Computed values

CoNi2Cu (space group P4/mmm) | EAM (force field) | C44: 108.7 GPa | ν_VRH: 0.300 | polycrystalline longitudinal elastic wave velocity vl: 5.403 km s⁻¹ | transverse sound velocity vt of the polycrystalline aggregate: 2.887 km s⁻¹ | elastic Debye temperature θD: 429.3 K
BaInP (space group P4/nmm) | PET-OMAD-S (machine-learned potential) | C44: 11.08 GPa | ν_VRH: 0.259 | polycrystalline longitudinal elastic wave velocity vl: 3.388 km s⁻¹ | transverse sound velocity vt of the polycrystalline aggregate: 1.933 km s⁻¹ | elastic Debye temperature θD: 201.3 K